{"compound": "aqueous conversion of [In(C4H4O6)(H2O)4]⁺ (octahedral, singlet, ligand bound by 1 alcohol O and 1 carboxyl O, protonated at alcohol O and carboxyl O) to [In(C4H4O6)(H2O)5]⁺ (capped trigonal prismatic, singlet, ligand bound by 1 alcohol OH and 1 carboxyl O, protonated at alcohol O and coordinated alcohol O)", "system": "balanced by liquid water; ligand, in any protonation state: L-tartrate", "method": "ωB97M-V/SMD//B3LYP-D4 with 12 explicit outer waters and a learned potential's vibrations", "remark": "not checked against measurements; unsure by about 10 kJ/mol", "ΔG⦵ at 25 °C [kJ mol⁻¹]": 18.0}
{"compound": "H2* dissociation to 2 H* on Mo(321) pre-covered with 16.2 Si atoms/nm²", "system": "1.11 nm² surface supercell", "method": "RPBE//rev-vdW-DF2", "intrinsic activation energy of the surface step, from the adsorbed reactant [eV]": 0.78, "ETS − E(separately adsorbed products) [eV]": 0.97, "transition-state energy relative to the gas-phase reactant [eV]": 0.82}
{"compound": "Si", "system": "iron–aluminum complex (Fe_i–Al_Si), charge +1, spin 2, about Cs symmetry, nucleus: Si with 3 Si at 2.35 to 2.36 Å, 1 Al at 2.46 Å and 1 Fe at 2.80 Å, 2.8 Å from the atom with the most spin", "method": "PBEsol on HSE06 geometries", "∫(ρ↑ − ρ↓) dV over the atom's Voronoi cell [electrons]": 0.041}
{"compound": "Ru(0001) (clean surface)", "system": "reaction Ru(tmm)(CO)3 → C7H5O3Ru* + H* (by C-H scission; Ru(tmm)(CO)3 = tricarbonyl(trimethylenemethane)ruthenium), 1.01 nm² surface unit cell", "method": "r2SCAN+rVV10", "remark": "this method missed its lab check on barriers", "TS energy relative to separated reactants [eV]": -3.63}
{"compound": "amorphous HfO2 with 6.7 OH per nm²", "system": "tetrakis(dimethylamido)hafnium adsorbed on a full inhibitor layer of butylamine (bound by BuNH2 + OH* → C4H10N* + H2O; 4.2 per nm²), less one molecule per cell,, 1.19 nm² cell", "method": "transition-state theory on rev-vdW-DF2//r2SCAN+rVV10", "remark": "not checked against measurements; one patch of a glass that a learned potential made; the adsorbed precursor has a lower state, perhaps behind a barrier; with estimated vibrations", "activation energy of non-dissociative desorption at 250 °C (Arrhenius) [eV]": 0.64, "base-10 logarithm of the rate constant for desorption of the intact molecule in s⁻¹ at 150 °C": 11.4, "base-10 logarithm of the rate constant for desorption of the intact molecule in s⁻¹ at 250 °C": 12.9}
{"compound": "gaseous PbOCl", "system": "name: chlorooxolead", "method": "PBE0-D3(BJ)//ωB97X-D3(BJ)", "remark": "not checked against measurements", "first vertical ionization energy [eV]": 10.13, "AIE (cation rearranges) [eV]": 8.41, "EA_vert [eV]": 2.44, "adiabatic electron affinity (EA_a) [eV]": 2.89, "VDE (anion) [eV]": 3.31}
{"compound": "amorphous multicomponent oxide with In, Ga and Zn cations in a mole ratio of 1:4:1", "system": "O atom (bonded to 2 In and 1 Ga; 3.15 Å from the defect) at an O vacancy (charge 0; the missing O was bonded to 1 In and 2 Ga; nearest metals In at 1.1 Å, Ga at 1.5 Å, Ga at 3.2 Å, Ga at 3.3 Å and Ga at 3.4 Å)", "method": "r2SCAN", "remark": "not checked against measurements; a learned potential made the glass; includes a lasting rearrangement of the glass; with the core hole its sign may differ", "initial-state O 1s core-level shift (CLS) from the mean O binding energy in the defect-free film [eV]": 0.17, "initial-state oxygen 1s core-electron binding energy minus that of the same atom without the defect [eV]": 0.05}
{"compound": "MnP-type ZrTe", "space_group": "Pnma", "system": "r2SCAN structure, axes b < c < a", "method": "PBEsol + Boltzmann transport with a constant mean free path", "remark": "the same calculation in r2SCAN missed its lab check", "ordinary Hall coefficient R0 at 295 K in a weak field parallel to a (negative for electron-like carriers) [×10⁻¹⁰ m³/C]": -18.9, "initial slope dρ_H/dB of the ordinary Hall resistivity for B ∥ b at 295 K (negative if electron-like) [×10⁻¹⁰ m³/C]": 7.63, "weak-field ordinary Hall constant at 295 K for a c-axis field (positive if hole-like) [×10⁻¹⁰ m³/C]": -19.2, "direction-averaged ordinary low-field Hall coefficient RH at 295 K (negative for electrons) [×10⁻¹⁰ m³/C]": -10.2}